Relaxed structures from a DFT study of interstitial Si near the interface of Si4O5N2 on Si(001)

They can include metastable forms and reference structures, such as a clean host or a free molecule. Learned potentials proposed many of the starting structures, and made any amorphous part.

A periodic cell (H6N22O54Si155, charge +1, net moment 1 μB), relaxed in r2SCAN:
237
Lattice="11.5491 0 0 0 11.5491 0 -0.5436 -0.5228 28.8671" pbc="T T T"
O 10.9 7.294 0.169
O 0.386 11.333 0.313
O 3.299 11.312 0.344
Si 10.29 11.411 0.493
Si 2.191 3.542 0.637
Si 9.286 3.843 0.587
O 5.152 6.01 0.601
Si 4.944 11.244 0.629
Si 4.571 7.52 0.656
Si 5.199 3.275 0.819
Si 9.453 7.435 1.002
Si 2.268 7.569 1.011
Si 1.837 11.335 1.124
Si 9.55 1.778 1.817
O 5.55 8.059 1.845
Si 5.467 5.221 2.044
Si 1.781 5.506 2.02
Si 9.535 9.567 1.961
Si 5.484 1.45 2.139
Si 1.826 1.817 2.233
Si 9.356 5.512 2.245
Si 5.526 9.647 2.298
Si 1.809 9.398 2.382
Si 7.579 1.703 3.27
Si 11.344 1.841 3.411
Si 11.392 5.535 3.423
Si 7.375 5.59 3.434
Si 7.608 9.638 3.399
Si 3.636 5.535 3.502
Si 11.325 9.438 3.508
Si 3.69 1.706 3.625
Si 3.675 9.544 3.743
Si 7.49 3.631 4.743
Si 7.49 7.594 4.714
Si 7.578 -0.084 4.827
Si 11.353 7.475 4.806
Si 11.358 11.425 4.785
Si 3.691 3.665 4.919
Si 11.37 3.684 4.863
Si 3.693 7.486 4.875
Si 3.638 11.427 5.054
Si 9.405 7.504 6.13
Si 5.635 3.649 6.219
Si 1.739 3.659 6.237
Si 9.409 3.675 6.167
Si 1.73 7.509 6.182
Si 5.632 7.533 6.188
Si 5.653 11.406 6.227
Si 9.474 11.417 6.195
Si 1.662 11.413 6.254
Si 9.419 5.605 7.54
Si 1.713 9.447 7.532
Si 9.451 9.444 7.501
Si 5.621 1.748 7.6
Si 1.721 1.758 7.613
Si 9.454 1.765 7.571
Si 1.742 5.605 7.577
Si 5.643 5.603 7.555
Si 5.616 9.457 7.553
Si 3.674 1.727 8.924
Si 7.537 1.731 8.942
Si 3.694 5.608 8.918
Si 7.533 5.603 8.948
Si 11.353 5.608 8.925
Si 7.546 9.449 8.896
Si 3.649 9.467 8.87
Si 11.359 9.454 8.896
Si 11.361 1.753 8.957
Si -0.171 3.671 10.29
Si 3.686 3.653 10.261
Si 7.537 3.655 10.274
Si -0.168 7.56 10.273
Si 3.661 7.57 10.257
Si 7.533 7.551 10.282
Si 7.537 11.345 10.295
Si -0.17 11.354 10.299
Si 3.66 11.351 10.28
Si 1.77 3.626 11.634
Si 5.61 3.637 11.617
Si 9.45 3.633 11.627
Si 5.582 7.615 11.617
Si 9.466 7.59 11.631
Si 5.583 11.321 11.632
Si 1.76 -0.206 11.68
Si 9.46 -0.172 11.663
Si 1.751 7.532 11.662
Si 5.548 5.64 12.842
Si 9.512 5.606 12.858
Si 1.756 1.716 13.047
Si 5.612 1.683 12.966
Si 9.469 1.734 13.046
Si 1.77 5.555 12.96
Si 1.787 9.435 13.088
Si 5.601 9.479 13.119
Si 9.431 9.489 13.062
Si 7.53 5.758 14.041
Si -0.176 5.437 14.284
Si 3.705 5.569 14.306
Si -0.167 1.695 14.447
Si 3.728 1.68 14.354
Si 7.505 1.694 14.365
Si -0.184 9.442 14.396
Si 7.543 9.623 14.518
Si 3.687 9.424 14.551
Si 7.383 3.827 15.265
Si -0.194 7.392 15.523
Si 7.503 7.545 15.572
Si 3.723 3.624 15.661
Si -0.184 -0.238 15.834
Si -0.211 3.607 15.84
Si 3.712 7.382 15.834
Si 3.713 -0.145 15.853
Si 7.617 -0.015 16.068
Si 9.101 3.85 16.754
Si 5.663 4.401 16.769
Si 9.428 7.096 16.789
Si 5.768 6.748 16.935
H 1.71 1.644 16.992
Si 1.882 4.109 16.992
Si 1.727 0.15 17.088
Si 1.468 7.33 17.13
Si 5.571 -0.031 17.332
N 9.255 5.433 17.4
Si 9.679 -0.026 17.501
O 8.338 2.748 17.78
Si 3.067 5.998 17.912
O 1.1 8.552 18.168
O 5.341 10.129 18.235
O 6.082 3.949 18.325
N 5.655 1.359 18.44
N 9.719 7.639 18.426
O 1.976 3.48 18.516
O 6.318 6.96 18.467
O 9.435 10.246 18.471
O 10.264 1.122 18.555
Si 6.93 2.592 18.607
Si 9.652 6.003 18.945
O 11.09 5.439 19.429
Si 9.351 8.953 19.44
Si 1.821 0.03 19.46
N 3.55 -0.04 19.63
O 3.318 8.764 19.552
Si 4.388 9.989 19.569
Si 1.694 8.584 19.697
Si 4.545 1.367 19.815
Si 7.11 7.057 19.885
N 7.765 8.662 20.032
Si 10.835 1.367 20.079
N 1.013 1.523 20.062
O 7.431 2.309 20.108
Si 1.919 3.046 20.073
N 8.451 5.912 20.131
N 1.171 10.151 20.245
O 1.241 7.209 20.531
N 3.482 2.555 20.621
O 7.534 -0.307 20.819
Si 0.414 5.762 20.763
O 10.346 9.086 20.77
O 5.369 9.711 20.825
O 10.128 2.58 20.897
O 1.352 4.39 20.903
H 6.089 6.826 20.908
O 10.496 0.069 20.974
Si 6.976 9.746 21.084
Si 7.058 1.19 21.247
Si -0.192 10.288 21.271
N 5.379 1.195 21.359
Si 9 5.66 21.738
N 10.745 5.901 22.012
H 2.93 0.522 22.114
Si 3.893 1.626 22.105
Si 9.25 2.699 22.282
O 8.615 4.181 22.267
O 8.005 1.663 22.465
O 8.084 6.721 22.549
O 7.28 9.284 22.62
O 0.379 10.445 22.785
Si 7.211 7.826 23.327
O 5.626 7.426 23.375
O 10.191 2.44 23.563
O 3.955 2.055 23.678
H 1.268 4.753 23.733
Si 10.962 6.181 23.71
O 10.809 7.764 24.071
Si 0.967 10.932 24.24
H 7.063 4.396 24.321
N 0.854 5.472 24.312
O 2.492 -0.052 24.38
O 9.645 5.557 24.448
O 3.213 8.101 24.351
Si 4.691 7.513 24.694
O 0.066 0.609 24.771
Si 3.569 1.041 24.932
N 7.828 7.753 24.926
Si 10.45 1.699 24.974
N 7.104 4.956 25.162
N 0.868 9.503 25.17
Si 8.38 6.089 25.314
Si 10.895 8.768 25.35
O 4.893 0.257 25.439
O 4.587 6.025 25.375
O 9.778 9.93 25.425
O 9.16 0.935 25.59
Si 2.187 8.516 25.562
N 5.369 8.612 25.833
O 10.89 2.843 26.01
Si 1.343 5.56 25.969
Si 7.051 8.828 26.044
N 7.258 10.548 26.032
O 3.018 1.952 26.151
Si 5.726 5.145 26.16
O 1.8 7.088 26.229
Si 8.883 11.025 26.235
O 2.471 4.478 26.401
Si 5.92 -0.087 26.661
O 10.855 7.928 26.727
O 2.956 9.385 26.676
N 5.093 3.671 26.792
N 8.862 6.148 26.944
Si 3.398 3.292 27.012
N 0.005 5.275 27.023
Si 4.449 9.095 27.183
O 6.479 1.291 27.306
Si -0.41 3.645 27.375
O 6.282 6.027 27.418
Si 10.447 6.521 27.429
O 7.448 8.375 27.561
O 9.224 11.024 27.829
Si 6.083 2.753 27.918
Si 7.616 6.786 27.945
N 5.098 10.53 27.897
O 0.729 2.828 28.174
O 4.37 7.881 28.232
O 9.929 3.65 28.419
O 7.451 3.432 28.454
H 1.202 7.3 28.528
N 3.192 2.982 28.734

A periodic cell (H6N22O54Si155, charge +2), relaxed in r2SCAN:
237
Lattice="11.5491 0 0 0 11.5491 0 -0.5436 -0.5228 28.8671" pbc="T T T"
O 10.917 7.294 0.164
O 3.311 11.329 0.326
O 0.403 11.355 0.302
Si 10.309 11.419 0.497
Si 9.302 3.844 0.565
O 5.159 6.026 0.594
Si 4.952 11.254 0.625
Si 2.201 3.56 0.661
Si 4.578 7.536 0.654
Si 5.201 3.284 0.828
Si 9.473 7.448 1.003
Si 2.277 7.59 1.01
Si 1.853 11.355 1.119
Si 9.565 1.791 1.807
O 5.55 8.071 1.85
Si 5.478 5.237 2.036
Si 1.796 5.53 2.021
Si 9.556 9.582 1.955
Si 5.49 1.458 2.137
Si 1.843 1.828 2.236
Si 9.385 5.516 2.226
Si 5.537 9.665 2.285
Si 1.823 9.425 2.375
Si 7.589 1.724 3.259
Si 11.355 1.863 3.407
Si 7.395 5.608 3.413
Si 11.407 5.563 3.424
Si 7.621 9.657 3.383
Si 3.653 5.565 3.501
Si 11.341 9.46 3.508
Si 3.702 1.728 3.631
Si 3.691 9.573 3.738
Si 7.499 3.653 4.729
Si 7.501 7.615 4.695
Si 7.585 -0.062 4.813
Si 11.357 7.503 4.804
Si 11.363 11.453 4.777
Si 3.701 3.692 4.911
Si 11.38 3.707 4.854
Si 3.7 7.518 4.866
Si 3.643 11.453 5.052
Si 9.408 7.538 6.125
Si 1.666 -0.106 6.248
Si 9.477 -0.101 6.187
Si 1.747 3.689 6.229
Si 5.646 3.679 6.21
Si 9.416 3.706 6.157
Si 1.736 7.54 6.176
Si 5.643 7.563 6.173
Si 5.662 11.433 6.218
Si 5.649 5.636 7.542
Si 9.419 5.638 7.529
Si 1.707 9.481 7.524
Si 5.618 9.486 7.542
Si 9.444 9.482 7.5
Si 1.724 1.789 7.606
Si 5.629 1.775 7.59
Si 9.454 1.799 7.566
Si 1.745 5.637 7.567
Si 3.68 1.763 8.912
Si 7.539 1.774 8.945
Si 3.697 5.644 8.904
Si 7.534 5.641 8.937
Si 11.354 5.643 8.913
Si 3.647 9.504 8.857
Si 7.538 9.493 8.899
Si 11.356 9.493 8.892
Si 11.364 1.79 8.951
Si 3.69 3.69 10.247
Si 3.658 7.608 10.242
Si -0.177 -0.155 10.299
Si 3.66 -0.162 10.269
Si 7.523 -0.158 10.306
Si -0.18 3.711 10.28
Si 7.524 3.705 10.275
Si -0.178 7.598 10.262
Si 7.529 7.588 10.273
Si 5.563 -0.149 11.646
Si 1.77 3.667 11.608
Si 5.596 3.7 11.624
Si 9.443 3.67 11.618
Si 1.743 7.571 11.643
Si 9.462 7.615 11.621
Si 5.578 7.666 11.599
Si 1.762 -0.152 11.67
Si 9.454 -0.138 11.668
Si 5.542 5.711 12.85
Si 1.759 5.592 12.936
Si 9.478 5.639 12.86
Si 1.744 1.774 13.038
Si 5.577 1.766 12.998
Si 9.421 1.777 13.037
Si 1.8 9.478 13.067
Si 5.634 9.53 13.091
Si 9.407 9.505 13.056
Si 7.512 5.791 14.06
Si -0.184 5.429 14.248
Si 3.676 5.656 14.299
Si -0.2 1.729 14.392
Si 7.476 1.733 14.387
Si 3.68 1.811 14.395
Si -0.175 9.486 14.373
Si 3.721 9.496 14.512
Si 7.545 9.649 14.532
Si 7.314 3.868 15.288
Si -0.154 7.385 15.526
Si 7.52 7.571 15.6
Si 3.648 3.779 15.732
Si -0.215 -0.172 15.815
Si 3.738 -0.063 15.818
Si 11.226 3.593 15.82
Si 3.744 7.465 15.874
Si 7.614 0.004 16.073
Si 1.625 8.955 16.573
Si 9.03 3.867 16.771
Si 5.625 4.443 16.826
Si 9.46 7.098 16.822
Si 1.691 6.583 16.922
Si 1.738 0.201 17.028
Si 1.697 4.075 17.046
Si 5.798 6.795 16.992
H 1.743 1.725 17.069
Si 5.576 -0.025 17.325
N 9.279 5.438 17.42
Si 9.659 -0.034 17.506
O 8.29 2.765 17.799
O 1.391 7.892 18.131
O 5.349 10.107 18.19
O 6.033 3.953 18.367
N 9.801 7.627 18.445
N 5.639 1.345 18.451
O 6.287 6.965 18.537
O 9.493 10.214 18.463
O 10.233 1.119 18.551
Si 6.892 2.596 18.639
O 1.995 3.659 18.584
Si 9.697 5.99 18.971
Si 1.84 -0.052 19.382
O 11.133 5.403 19.446
O 3.404 8.659 19.505
Si 9.386 8.931 19.452
Si 4.431 9.935 19.544
N 3.554 -0.116 19.615
Si 1.81 8.384 19.709
Si 4.539 1.308 19.828
Si 7.139 7.049 19.929
N 1.037 1.464 19.974
N 7.798 8.655 20.024
N 1.17 9.974 20.041
Si 10.852 1.313 20.063
O 7.4 2.311 20.133
Si 1.926 3.002 20.083
N 8.482 5.907 20.137
N 3.484 2.501 20.607
O 1.35 7.066 20.578
O 7.553 -0.313 20.799
Si 0.426 5.663 20.82
O 10.378 9.009 20.783
O 5.406 9.68 20.798
O 10.59 -0.027 20.914
O 10.145 2.497 20.911
O 1.321 4.273 20.982
H 6.128 6.822 20.959
Si 7.011 9.736 21.084
Si -0.108 10.185 21.21
Si 7.054 1.169 21.261
N 5.372 1.133 21.366
Si 9.009 5.641 21.758
N 10.752 5.868 22.027
H 2.917 0.493 22.109
Si 3.89 1.588 22.118
O 8.615 4.15 22.232
Si 9.254 2.671 22.29
O 8.009 1.634 22.473
O 8.094 6.716 22.541
O 7.309 9.275 22.612
O 0.576 10.373 22.665
Si 7.225 7.82 23.338
O 5.64 7.431 23.37
O 10.189 2.461 23.572
O 3.955 2.044 23.671
Si 10.966 6.166 23.731
H 1.166 4.637 23.795
O 10.814 7.752 24.062
Si 1.022 10.893 24.179
H 7.074 4.371 24.344
N 0.864 5.457 24.308
O 3.231 8.099 24.335
O 2.527 -0.067 24.381
O 9.633 5.543 24.435
O 0.06 0.559 24.607
Si 4.707 7.514 24.696
Si 3.589 1.036 24.947
N 7.841 7.751 24.928
Si 10.499 1.674 24.953
N 0.882 9.487 25.128
N 7.106 4.955 25.168
Si 8.382 6.083 25.326
Si 10.908 8.759 25.346
O 4.927 0.271 25.432
O 4.598 6.029 25.374
O 9.794 9.922 25.421
Si 2.203 8.505 25.547
O 9.218 0.928 25.6
N 5.383 8.622 25.826
O 11.025 2.789 25.98
Si 1.353 5.548 25.97
Si 7.063 8.835 26.046
N 7.28 10.556 26.027
O 3.029 1.947 26.155
Si 5.73 5.146 26.17
O 1.808 7.078 26.207
Si 8.908 11.02 26.241
O 2.478 4.467 26.394
Si 5.945 -0.077 26.666
O 10.88 7.912 26.715
O 2.963 9.382 26.659
N 5.098 3.672 26.796
N 8.874 6.151 26.946
Si 3.405 3.291 27.024
N 0.009 5.257 27.014
Si 4.458 9.106 27.178
O 6.505 1.303 27.309
Si -0.387 3.617 27.356
O 6.294 6.039 27.415
Si 10.462 6.511 27.429
O 7.463 8.382 27.56
O 9.238 11.015 27.832
Si 6.085 2.757 27.93
N 5.107 10.542 27.887
Si 7.628 6.793 27.951
O 0.726 2.831 28.211
O 4.383 7.894 28.227
O 9.889 3.591 28.316
O 7.431 3.461 28.484
H 1.211 7.314 28.524
N 3.194 2.994 28.739

A periodic cell (H6N22O54Si155, charge +2), relaxed in r2SCAN:
237
Lattice="11.5491 0 0 0 11.5491 0 -0.5436 -0.5228 28.8671" pbc="T T T"
O 10.932 7.306 0.183
O 0.396 11.334 0.317
O 3.311 11.318 0.342
Si 10.3 11.419 0.488
Si 2.212 3.543 0.623
Si 9.312 3.85 0.565
O 5.163 6.015 0.591
Si 4.582 7.526 0.643
Si 4.957 11.256 0.619
Si 5.221 3.277 0.808
Si 9.478 7.438 1.004
Si 2.278 7.57 0.994
Si 1.848 11.336 1.118
Si 9.552 1.785 1.809
O 5.551 8.063 1.842
Si 5.476 5.227 2.033
Si 1.79 5.508 2.009
Si 9.536 9.572 1.954
Si 5.489 1.457 2.139
Si 1.829 1.823 2.225
Si 9.374 5.51 2.236
Si 5.527 9.65 2.294
Si 1.809 9.391 2.372
Si 7.581 1.701 3.26
Si 11.344 1.841 3.398
Si 11.402 5.533 3.413
Si 7.385 5.586 3.414
Si 7.607 9.635 3.388
Si 3.638 5.529 3.49
Si 11.323 9.437 3.494
Si 3.687 1.704 3.616
Si 3.669 9.539 3.734
Si 7.477 3.629 4.728
Si 7.48 7.589 4.697
Si 11.343 7.475 4.796
Si 11.346 11.423 4.772
Si 7.566 11.461 4.815
Si 3.675 3.663 4.911
Si 11.362 3.683 4.851
Si 3.678 7.48 4.866
Si 3.619 11.422 5.042
Si 9.395 3.67 6.144
Si 9.389 7.498 6.114
Si 1.722 3.65 6.228
Si 5.622 3.638 6.203
Si 1.712 7.503 6.175
Si 5.619 7.521 6.169
Si 1.641 11.406 6.242
Si 5.635 11.394 6.206
Si 9.458 11.406 6.176
Si 9.424 1.76 7.54
Si 5.614 5.592 7.537
Si 9.392 5.595 7.519
Si 1.678 9.444 7.523
Si 5.583 9.446 7.529
Si 9.419 9.437 7.486
Si 1.687 1.75 7.604
Si 5.592 1.732 7.577
Si 1.71 5.596 7.566
Si 3.645 1.709 8.9
Si 7.513 1.709 8.909
Si 11.314 1.737 8.936
Si 3.664 5.591 8.897
Si 7.505 5.587 8.926
Si 11.316 5.588 8.913
Si 7.506 9.44 8.876
Si 11.318 9.445 8.887
Si 3.617 9.458 8.851
Si 3.64 3.632 10.234
Si 7.493 3.629 10.233
Si 3.615 7.555 10.225
Si 11.309 3.649 10.276
Si 7.494 7.539 10.252
Si 11.325 7.544 10.252
Si 3.621 11.34 10.262
Si 7.496 11.335 10.275
Si 11.311 11.351 10.287
Si 1.703 -0.211 11.639
Si 5.548 -0.21 11.613
Si 1.714 3.574 11.593
Si 5.571 3.609 11.579
Si 9.375 3.602 11.618
Si 1.701 7.504 11.627
Si 5.537 7.611 11.578
Si 9.413 7.572 11.62
Si 9.396 -0.208 11.674
Si 5.504 5.618 12.767
Si 9.378 5.586 12.837
Si 1.646 5.503 12.89
Si 1.704 1.686 13.043
Si 5.552 1.689 12.981
Si 9.361 1.706 13.047
Si 1.716 9.429 13.016
Si 9.392 9.446 13.086
Si 5.59 9.487 13.063
Si 7.414 5.784 14.066
Si 11.244 5.391 14.232
Si 3.618 5.469 14.188
Si -0.251 1.614 14.393
Si 3.673 1.658 14.388
Si 7.416 1.71 14.422
Si -0.193 9.382 14.411
Si 3.639 9.469 14.414
Si 7.492 9.596 14.537
Si 7.247 3.877 15.308
Si -0.221 7.326 15.541
Si 3.669 7.388 15.482
Si 7.349 7.541 15.649
Si 3.632 3.63 15.687
Si -0.204 -0.275 15.829
Si 11.158 3.509 15.758
Si 3.721 -0.199 15.862
Si 7.576 -0.048 16.099
Si 1.694 6.311 16.409
Si 8.998 3.865 16.759
Si 5.528 4.443 16.839
Si 9.373 7.079 16.814
Si 1.656 3.983 16.895
H 1.718 1.643 16.957
Si 1.733 0.14 17.052
Si 5.599 6.804 17.166
Si 5.553 -0.123 17.417
N 9.254 5.421 17.439
Si 9.67 -0.026 17.499
O 8.26 2.74 17.761
Si 3.264 7.074 17.912
O 2.182 8.331 18.256
O 5.984 3.923 18.355
N 9.757 7.649 18.424
O 5.296 10.076 18.388
O 10.242 1.145 18.532
N 5.639 1.323 18.452
O 1.944 3.675 18.48
O 6.534 6.91 18.509
O 9.482 10.25 18.479
Si 6.876 2.588 18.617
Si 9.7 6.015 18.969
Si 1.845 0.025 19.408
O 11.144 5.465 19.438
Si 9.4 8.96 19.451
N 3.551 -0.038 19.703
Si 4.541 1.383 19.826
Si 4.467 10.04 19.833
Si 1.938 8.562 19.866
Si 10.853 1.377 20.046
N 1.034 1.55 19.962
Si 1.929 3.089 20.009
Si 7.199 7.1 19.972
O 7.405 2.365 20.114
N 7.823 8.72 20.081
N 1.166 10.099 20.101
N 8.531 5.957 20.183
O 3.508 8.794 20.255
N 3.491 2.6 20.568
O 1.318 7.191 20.56
Si 0.461 5.762 20.784
O 10.388 9.074 20.782
O 7.665 -0.207 20.868
O 10.584 0.062 20.937
O 10.131 2.566 20.884
O 1.374 4.381 20.916
H 6.143 6.89 20.963
O 5.54 9.917 21.017
Si 7.143 9.84 21.175
Si -0.126 10.269 21.226
Si 7.068 1.257 21.274
N 5.382 1.242 21.366
Si 9.074 5.694 21.78
N 10.811 5.918 22.036
H 2.884 0.638 22.112
Si 3.892 1.699 22.1
Si 9.28 2.725 22.287
O 8.677 4.217 22.286
O 7.991 1.755 22.499
O 8.156 6.759 22.581
O 7.479 9.346 22.692
O 0.514 10.433 22.713
O 5.711 7.523 23.372
Si 7.308 7.879 23.365
O 10.24 2.446 23.544
O 3.984 2.102 23.678
Si 11.018 6.196 23.733
H 1.303 4.748 23.756
O 10.851 7.778 24.083
Si 1.03 10.932 24.199
H 7.128 4.393 24.331
N 0.91 5.487 24.324
O 3.267 8.122 24.341
O 2.547 -0.036 24.362
O 9.699 5.569 24.467
O 0.1 0.598 24.706
Si 4.753 7.548 24.68
Si 3.61 1.067 24.923
Si 10.504 1.7 24.95
N 7.886 7.764 24.968
N 0.913 9.516 25.146
N 7.157 4.96 25.168
O 4.651 6.046 25.334
Si 8.429 6.095 25.332
O 4.937 0.289 25.433
Si 10.94 8.785 25.359
O 9.822 9.946 25.433
Si 2.234 8.531 25.546
O 9.212 0.949 25.581
N 5.414 8.629 25.845
O 10.962 2.844 25.982
Si 1.386 5.58 25.98
N 7.297 10.563 26.039
O 3.048 1.968 26.144
Si 5.767 5.16 26.145
Si 7.093 8.842 26.071
O 1.842 7.109 26.227
Si 8.921 11.044 26.229
O 2.516 4.504 26.414
Si 5.956 -0.069 26.659
O 10.899 7.943 26.738
O 2.992 9.408 26.663
N 5.125 3.689 26.786
Si 3.432 3.305 27.007
N 0.041 5.286 27.027
N 8.902 6.154 26.963
Si 4.48 9.111 27.18
O 6.519 1.307 27.308
Si -0.377 3.649 27.354
O 6.311 6.045 27.409
Si 10.486 6.535 27.439
O 7.479 8.389 27.591
O 9.249 -0.499 27.826
Si 6.11 2.768 27.908
N 5.123 10.55 27.896
Si 7.645 6.793 27.951
O 0.754 2.831 28.163
O 4.388 7.9 28.232
O 9.948 3.629 28.384
O 7.466 3.462 28.454
H 1.218 7.308 28.51
N 3.215 2.986 28.729

A periodic cell (H6N22O54Si155, charge +2), relaxed in r2SCAN:
237
Lattice="11.5491 0 0 0 11.5491 0 -0.5436 -0.5228 28.8671" pbc="T T T"
O 10.895 7.325 0.181
O 3.305 11.334 0.325
O 0.391 11.354 0.294
Si 10.297 11.434 0.488
Si 2.188 3.562 0.627
Si 9.285 3.869 0.595
O 5.151 6.034 0.589
Si 4.572 7.545 0.649
Si 4.947 11.265 0.624
Si 5.2 3.295 0.82
Si 9.447 7.467 1.013
Si 2.271 7.598 1.01
Si 1.842 11.357 1.111
Si 9.557 1.8 1.809
O 5.554 8.081 1.837
Si 5.466 5.245 2.033
Si 1.782 5.529 2.001
Si 9.542 9.6 1.959
Si 5.489 1.468 2.131
Si 1.831 1.836 2.216
Si 9.354 5.538 2.246
Si 5.533 9.672 2.283
Si 1.818 9.431 2.375
Si 7.584 1.724 3.26
Si 11.353 1.863 3.401
Si 7.372 5.614 3.428
Si 11.399 5.562 3.412
Si 7.611 9.663 3.39
Si 3.636 5.561 3.49
Si 11.336 9.46 3.502
Si 3.694 1.73 3.614
Si 3.689 9.572 3.737
Si 7.496 3.651 4.729
Si 7.494 7.619 4.701
Si 7.583 -0.058 4.82
Si 11.381 3.707 4.846
Si 11.359 7.499 4.795
Si 11.369 11.451 4.771
Si 3.698 3.688 4.901
Si 3.698 7.512 4.859
Si 3.647 -0.091 5.046
Si 9.419 3.698 6.148
Si 9.413 7.525 6.115
Si 9.486 -0.111 6.18
Si 1.749 3.681 6.223
Si 5.643 3.671 6.205
Si 1.738 7.529 6.17
Si 5.637 7.554 6.173
Si 1.671 11.434 6.244
Si 5.661 11.433 6.226
Si 5.653 5.623 7.539
Si 9.427 5.625 7.522
Si 1.72 9.469 7.516
Si 5.621 9.476 7.539
Si 9.46 9.465 7.485
Si 1.733 1.781 7.603
Si 5.633 1.78 7.6
Si 9.468 1.789 7.553
Si 1.754 5.625 7.563
Si 3.682 1.753 8.922
Si 7.563 1.755 8.935
Si 11.373 1.772 8.945
Si 3.707 5.626 8.903
Si 7.545 5.62 8.93
Si 11.362 5.625 8.905
Si 3.655 9.484 8.857
Si 7.556 9.466 8.875
Si 11.371 9.47 8.88
Si 3.674 7.584 10.244
Si -0.162 -0.178 10.283
Si 3.677 -0.181 10.266
Si -0.161 3.695 10.277
Si 3.696 3.682 10.264
Si 7.557 3.685 10.271
Si -0.154 7.575 10.254
Si 7.548 7.568 10.26
Si 7.543 11.361 10.273
Si 5.6 -0.21 11.62
Si 9.463 -0.176 11.638
Si 5.631 3.648 11.608
Si 9.478 3.647 11.632
Si 1.768 3.653 11.632
Si 1.76 7.543 11.646
Si 5.604 7.639 11.59
Si 9.484 7.6 11.607
Si 1.775 -0.187 11.654
Si 5.593 5.663 12.807
Si 9.532 5.64 12.869
Si 1.76 1.735 13.025
Si 5.617 1.696 12.967
Si 9.445 1.727 13.014
Si 1.786 5.582 12.985
Si 9.446 9.486 13.045
Si 1.823 9.45 13.052
Si 5.629 9.492 13.101
Si 7.553 5.762 14.044
Si 3.72 1.687 14.344
Si -0.168 5.412 14.317
Si 3.772 5.583 14.271
Si -0.148 9.477 14.346
Si -0.188 1.662 14.376
Si 7.509 1.688 14.369
Si 3.716 9.427 14.51
Si 7.572 9.624 14.509
Si 7.37 3.831 15.261
Si 3.749 3.638 15.646
Si -0.061 7.499 15.596
Si 7.509 7.551 15.595
Si -0.179 -0.229 15.807
Si 3.714 -0.147 15.814
Si -0.276 3.521 15.806
Si 3.796 7.413 15.815
Si 7.626 -0.036 16.067
Si 1.877 6.318 16.624
Si 9.464 7.001 16.74
Si 9.076 3.811 16.752
Si 5.667 4.381 16.785
Si 1.806 3.946 16.898
Si 5.784 6.725 16.95
Si 1.737 0.11 17.075
H 1.727 1.617 17.063
Si 5.564 -0.05 17.285
N 9.301 5.404 17.438
Si 9.692 -0.056 17.477
O 8.326 2.727 17.781
Si 0.29 7.9 17.976
O 5.295 10.082 18.139
O 1.294 6.578 18.161
O 6.076 3.92 18.337
N 5.657 1.318 18.419
O 9.584 10.148 18.418
O 10.244 1.096 18.538
O 2.034 3.667 18.501
O 6.263 6.91 18.509
N 10.063 7.589 18.483
Si 6.916 2.554 18.605
Si 9.714 5.89 19.002
O 3.187 8.748 19.376
Si 1.825 0.034 19.454
Si 9.415 8.952 19.491
Si 4.337 9.929 19.463
N 3.55 -0.078 19.594
O 11.076 5.279 19.56
Si 4.553 1.32 19.797
Si 1.603 8.585 19.795
Si 7.112 7.016 19.889
N 7.81 8.619 19.937
Si 10.842 1.394 20.044
N 1.024 1.563 19.977
Si 1.961 3.083 20.026
O 7.421 2.276 20.1
N 8.481 5.919 20.128
N 1.184 10.188 20.314
N 3.508 2.532 20.566
O 7.498 -0.355 20.729
O 1.212 7.211 20.684
O 5.349 9.581 20.682
O 10.363 9.119 20.824
O 10.131 2.594 20.869
Si 0.436 5.708 20.857
H 6.121 6.831 20.942
O 10.501 0.102 20.95
O 1.414 4.37 20.952
Si 6.95 9.693 20.991
Si 7.054 1.141 21.225
N 5.374 1.137 21.345
Si -0.189 10.349 21.331
Si 9.005 5.639 21.775
H 2.9 0.54 22.083
Si 3.893 1.619 22.085
N 10.74 5.876 22.06
O 8.588 4.149 22.238
Si 9.25 2.673 22.265
O 8.033 1.596 22.423
O 8.064 6.71 22.527
O 7.257 9.241 22.519
O 0.352 10.526 22.831
Si 7.191 7.82 23.314
O 5.607 7.434 23.366
O 10.193 2.432 23.544
O 3.966 2.065 23.643
H 1.158 4.658 23.827
Si 10.959 6.191 23.755
O 10.822 7.777 24.096
H 7.064 4.4 24.345
N 0.856 5.481 24.333
O 3.207 8.127 24.343
Si 0.969 10.984 24.294
O 2.498 -0.014 24.376
O 9.616 5.569 24.438
Si 4.681 7.532 24.697
O 0.083 0.665 24.83
Si 3.581 1.076 24.928
N 7.824 7.78 24.901
Si 10.443 1.736 24.991
N 7.092 4.989 25.166
N 0.868 9.537 25.181
Si 8.368 6.115 25.325
O 4.903 0.293 25.429
O 4.577 6.049 25.38
Si 10.897 8.798 25.368
O 9.779 9.961 25.413
O 9.154 0.962 25.585
Si 2.191 8.547 25.562
N 5.369 8.637 25.82
O 10.854 2.913 25.999
Si 1.347 5.59 25.994
Si 7.048 8.857 26.03
N 7.258 10.576 26.013
O 3.021 2 26.125
Si 5.718 5.173 26.17
O 1.792 7.123 26.222
Si 8.88 11.05 26.234
O 2.476 4.514 26.419
Si 5.925 -0.058 26.659
O 10.854 7.967 26.746
O 2.965 9.42 26.665
N 5.096 3.697 26.796
N 8.864 6.186 26.944
Si 3.402 3.322 27.02
N 0.006 5.312 27.04
Si 4.456 9.122 27.18
O 6.487 1.32 27.298
Si -0.416 3.682 27.384
O 6.283 6.065 27.415
Si 10.447 6.556 27.445
O 7.453 8.407 27.544
O 9.222 -0.505 27.823
Si 6.087 2.777 27.923
N 5.106 10.556 27.888
Si 7.615 6.822 27.95
O 0.731 2.85 28.153
O 4.371 7.905 28.22
O 9.933 3.685 28.433
O 7.457 3.46 28.45
H 1.202 7.339 28.528
N 3.193 2.996 28.729
